DFT results

tetragonal Ni7Al (No. 139) / HSE06 / density of states within about 0.2 eV of the Fermi energy 0.264 states/eV per atom / spin polarization near the Fermi level -4.78 % / largest on-site spin moment 1.004 μ_B
Pt3S3TeSe2 (Cm), +1.6% biaxial strain in the (001) plane / PBEsol / density of states within about 0.2 eV of the Fermi energy 0.155 states/eV per atom / strain energy 4.178 meV/atom / half-trace of the in-plane stress tensor (compression negative) 2.039 GPa
cubic Sc3Ga (No. 221) / optPBE-vdW / density of states within about 0.2 eV of the Fermi energy 1.632 states/eV per atom / ⟨vF⟩ 1.929 10⁵ m/s / Voigt–Reuss–Hill shear modulus 36.19 GPa / modulus of elasticity (Hill average) 91.44 GPa / elastic tensor component C11 103.8 GPa / elastic tensor component C12 44.69 GPa
Co2Cu7 (P-31m) / mBEEF / density of states within about 0.2 eV of the Fermi energy 0.513 states/eV per atom / spin polarization near the Fermi level -42.69 % / largest on-site spin moment 1.763 μ_B
tetragonal NbMoPt6 (No. 123), (001) in-plane biaxial strain of -1.5%, no out-of-plane cell relaxation / LDA (VWN) / density of states within about 0.2 eV of the Fermi energy 1.426 states/eV per atom / largest on-site spin moment 0.001 μ_B
orthorhombic ordered Ta0.5Nb0.5W (No. 47), (001) in-plane biaxial strain of +3%, no out-of-plane cell relaxation / vdW-DF-cx / density of states within about 0.2 eV of the Fermi energy 0.765 states/eV per atom / ⟨vF⟩ 6.204 10⁵ m/s / strain energy 48.68 meV/atom / half-trace of the in-plane stress tensor (compression negative) 14.55 GPa
tetragonal Sc3Ni2Ag (No. 123), ε_biax = +2.4% in the (100) plane / LDA / density of states within about 0.2 eV of the Fermi energy 0.787 states/eV per atom
tetragonal V3WFe2 (No. 123), constrained to the Ta3WFe2 lattice / PBEsol (remark: doubtful) / density of states within about 0.2 eV of the Fermi energy 0.952 states/eV per atom / spin polarization near the Fermi level 26.00 % / largest on-site spin moment 2.090 μ_B
tetragonal CaPt2AlSn (No. 129), ε_[110] = -1%, uniaxial / r2SCAN / density of states within about 0.2 eV of the Fermi energy 0.528 states/eV per atom / strain energy -0.076 meV/atom / axial stress under uniaxial loading (tensile positive) -0.156 GPa
monoclinic V3SnGe5 (No. 5) / r2SCAN / density of states within about 0.2 eV of the Fermi energy 0.594 states/eV per atom
Sc3Ru2Zn4 (C2/m) / SG4 / density of states within about 0.2 eV of the Fermi energy 0.498 states/eV per atom
hexagonal scandium phosphide (ScP) (No. 194) / r2SCAN / density of states within about 0.2 eV of the Fermi energy 0.121 states/eV per atom